Simulation summary

LaCuAlGe$_2$ (I$\bar{4}$m2, no. 119) | r²SCAN | free-carrier plasma energy without interband screening 4.66 eV | smallest principal value of unscreened ħω_p 3.82 eV | lowest volume plasmon energy E$_p$ 14.44 eV | solar absorptance of an opaque sample 42 % | luminous transmittance T$_{lum}$ for a 10 nm thin film 22 % | width of the hyperbolic frequency range 0.00 eV
Ni2ErP2 (I4/mmm) | r²SCAN | free-carrier plasma energy without interband screening 4.29 eV | smallest principal value of unscreened ħω_p 4.08 eV | lowest volume plasmon energy E$_p$ 18.93 eV | solar absorptance of an opaque sample 48 % | luminous transmittance T$_{lum}$ for a 10 nm thin film 34 % | width of the hyperbolic frequency range 0.00 eV
Fr$_3$TlAs (Cmcm, no. 63) | r2SCAN+rVV10 | free-carrier plasma energy without interband screening 1.84 eV | smallest principal value of unscreened ħω_p 1.27 eV | lowest volume plasmon energy E$_p$ 4.52 eV | energy width of the transparent range above the plasmon 0.00 eV | solar absorptance of an opaque sample 70 % | luminous transmittance T$_{lum}$ for a 10 nm thin film 55 %
Y$_3$Pt$_4$Al$_7$ (C2/m, no. 12) | r²SCAN | free-carrier plasma energy without interband screening 3.66 eV | smallest principal value of unscreened ħω_p 2.40 eV | lowest volume plasmon energy E$_p$ 15.93 eV | Q$_{LSP}$ (−ε′/ε″) at 633 nm 0.36 | solar absorptance of an opaque sample 37 % | luminous transmittance T$_{lum}$ for a 10 nm thin film 26 %
YHf$_2$Zr$_3$N$_6$ (C2/m, no. 12) | r²SCAN | free-carrier plasma energy without interband screening 6.58 eV | smallest principal value of unscreened ħω_p 5.60 eV | lowest volume plasmon energy E$_p$ 2.98 eV | energy width of the transparent range above the plasmon 0.05 eV | Q$_{LSP}$ (−ε′/ε″) at 633 nm 6.0 | solar absorptance of an opaque sample 16 %
Sc$_3$Au$_4$Si$_2$ (C2/m, no. 12) | r²SCAN | free-carrier plasma energy without interband screening 3.51 eV | smallest principal value of unscreened ħω_p 3.16 eV | lowest volume plasmon energy E$_p$ 13.63 eV | solar absorptance of an opaque sample 45 % | luminous transmittance T$_{lum}$ for a 10 nm thin film 27 % | width of the hyperbolic frequency range 0.00 eV
Sr$_5$Rh$_2$Ag (I4/mcm, no. 140) | r²SCAN | free-carrier plasma energy without interband screening 2.15 eV | smallest principal value of unscreened ħω_p 2.07 eV | lowest volume plasmon energy E$_p$ 5.91 eV | Q$_{LSP}$ (−ε′/ε″) at 633 nm 0.14 | solar absorptance of an opaque sample 46 % | luminous transmittance T$_{lum}$ for a 10 nm thin film 33 %
Sc$_5$Ru$_6$Al (Immm, no. 71) | r²SCAN | free-carrier plasma energy without interband screening 4.63 eV | smallest principal value of unscreened ħω_p 3.63 eV | lowest volume plasmon energy E$_p$ 11.71 eV | Q$_{LSP}$ (−ε′/ε″) at 633 nm 0.16 | solar absorptance of an opaque sample 38 % | luminous transmittance T$_{lum}$ for a 10 nm thin film 45 %
ZrVRu$_2$ (Fm$\bar{3}$m, no. 225) | r²SCAN | free-carrier plasma energy without interband screening 3.59 eV | lowest volume plasmon energy E$_p$ 10.43 eV | solar absorptance of an opaque sample 40 % | luminous transmittance T$_{lum}$ for a 10 nm thin film 12 % | ⟨ε$_2$^inter⟩ (800–2500 nm) 40
cubic Laves phase LaIr$_2$ | r²SCAN | free-carrier plasma energy without interband screening 2.58 eV | lowest volume plasmon energy E$_p$ 12.73 eV | Q$_{LSP}$ (−ε′/ε″) at 633 nm 0.60 | solar absorptance of an opaque sample 35 % | luminous transmittance T$_{lum}$ for a 10 nm thin film 19 % | ⟨ε$_2$^inter⟩ (800–2500 nm) 64
Sc$_3$Co$_2$Si$_7$ (Cmmm, no. 65) | r²SCAN | free-carrier plasma energy without interband screening 4.07 eV | smallest principal value of unscreened ħω_p 2.79 eV | lowest volume plasmon energy E$_p$ 18.11 eV | solar absorptance of an opaque sample 42 % | luminous transmittance T$_{lum}$ for a 10 nm thin film 21 % | width of the hyperbolic frequency range 0.00 eV
ScHf$_3$Ga$_{12}$ (P4mm, no. 99) | r²SCAN | free-carrier plasma energy without interband screening 4.77 eV | smallest principal value of unscreened ħω_p 3.56 eV | lowest volume plasmon energy E$_p$ 14.96 eV | solar absorptance of an opaque sample 38 % | luminous transmittance T$_{lum}$ for a 10 nm thin film 11 % | width of the hyperbolic frequency range 0.00 eV
YScRh$_2$ (P4/mmm, no. 123) | r²SCAN | free-carrier plasma energy without interband screening 4.67 eV | lowest volume plasmon energy E$_p$ 11.42 eV | Q$_{LSP}$ (−ε′/ε″) at 633 nm 0.49 | solar absorptance of an opaque sample 41 % | luminous transmittance T$_{lum}$ for a 10 nm thin film 47 % | width of the hyperbolic frequency range 0.00 eV
PdIrTe4 (P2/m) | r2SCAN+rVV10 | free-carrier plasma energy without interband screening 4.10 eV | smallest principal value of unscreened ħω_p 3.24 eV | lowest volume plasmon energy E$_p$ 18.95 eV | Q$_{LSP}$ (−ε′/ε″) at 633 nm 0.11 | solar absorptance of an opaque sample 41 % | luminous transmittance T$_{lum}$ for a 10 nm thin film 22 %
Pt$_5$SnSi (P4/mmm, no. 123) | r²SCAN | free-carrier plasma energy without interband screening 2.86 eV | smallest principal value of unscreened ħω_p 2.64 eV | lowest volume plasmon energy E$_p$ 20.99 eV | Q$_{LSP}$ (−ε′/ε″) at 633 nm 0.09 | solar absorptance of an opaque sample 40 % | luminous transmittance T$_{lum}$ for a 10 nm thin film 17 %
Mg4NiRh3 (R-3m) | r²SCAN | free-carrier plasma energy without interband screening 6.06 eV | lowest volume plasmon energy E$_p$ 15.61 eV | Q$_{LSP}$ (−ε′/ε″) at 633 nm 0.48 | solar absorptance of an opaque sample 34 % | luminous transmittance T$_{lum}$ for a 10 nm thin film 29 % | width of the hyperbolic frequency range 0.00 eV
IrGaGe (F$\bar{4}$3m, no. 216) | r²SCAN | free-carrier plasma energy without interband screening 7.18 eV | lowest volume plasmon energy E$_p$ 19.60 eV | Q$_{LSP}$ (−ε′/ε″) at 633 nm 0.69 | solar absorptance of an opaque sample 31 % | luminous transmittance T$_{lum}$ for a 10 nm thin film 36 % | ⟨ε$_2$^inter⟩ (800–2500 nm) 29
W$_2$RhPt (Cmmm, no. 65) | r²SCAN | free-carrier plasma energy without interband screening 6.32 eV | smallest principal value of unscreened ħω_p 5.48 eV | lowest volume plasmon energy E$_p$ 14.38 eV | solar absorptance of an opaque sample 36 % | luminous transmittance T$_{lum}$ for a 10 nm thin film 12 % | width of the hyperbolic frequency range 0.00 eV
LaZn$_3$In (Cmme, no. 67) | r²SCAN | free-carrier plasma energy without interband screening 4.71 eV | smallest principal value of unscreened ħω_p 4.63 eV | lowest volume plasmon energy E$_p$ 12.25 eV | Q$_{LSP}$ (−ε′/ε″) at 633 nm 0.11 | solar absorptance of an opaque sample 40 % | luminous transmittance T$_{lum}$ for a 10 nm thin film 24 %
TiRh2Cu (Pmmn) | r²SCAN | free-carrier plasma energy without interband screening 4.23 eV | smallest principal value of unscreened ħω_p 4.05 eV | lowest volume plasmon energy E$_p$ 9.56 eV | solar absorptance of an opaque sample 39 % | luminous transmittance T$_{lum}$ for a 10 nm thin film 12 % | width of the hyperbolic frequency range 0.00 eV
Mo3CrGa2C2 (P3m1) | r²SCAN | free-carrier plasma energy without interband screening 3.73 eV | smallest principal value of unscreened ħω_p 1.45 eV | lowest volume plasmon energy E$_p$ 22.25 eV | solar absorptance of an opaque sample 45 % | luminous transmittance T$_{lum}$ for a 10 nm thin film 25 % | width of the hyperbolic frequency range 0.16 eV
CsV$_2$TeO$_8$ (P$\bar{3}$, no. 147) | r²SCAN | free-carrier plasma energy without interband screening 1.08 eV | smallest principal value of unscreened ħω_p 0.05 eV | lowest volume plasmon energy E$_p$ 0.55 eV | interband threshold energy E$_{ib}$ 1.22 eV | energy width of the transparent range above the plasmon 0.67 eV | solar absorptance of an opaque sample 81 %
YMg$_2$Rh$_2$ (P4/mbm, no. 127) | r²SCAN | free-carrier plasma energy without interband screening 3.83 eV | smallest principal value of unscreened ħω_p 3.27 eV | lowest volume plasmon energy E$_p$ 8.21 eV | solar absorptance of an opaque sample 44 % | luminous transmittance T$_{lum}$ for a 10 nm thin film 23 % | width of the hyperbolic frequency range 0.00 eV
La4Ni3Bi8 (P-4m2) | r2SCAN+rVV10 | free-carrier plasma energy without interband screening 3.59 eV | smallest principal value of unscreened ħω_p 1.10 eV | lowest volume plasmon energy E$_p$ 13.45 eV | solar absorptance of an opaque sample 43 % | luminous transmittance T$_{lum}$ for a 10 nm thin film 39 % | width of the hyperbolic frequency range 0.00 eV